Simulation summary

With r²SCAN+rVV10, we obtain for La4Sb2N2S in C2/m a CIE 1976 lightness of 64, a CIELAB a* (+ red, − green) of -1, a b* value of -3 and a C* (CIELAB color) of 3.